{"compound": "Cu3Au-type Pd3Sn", "method": "hybrid DFT (HSE06)", "heat of formation [eV per atom]": -0.68}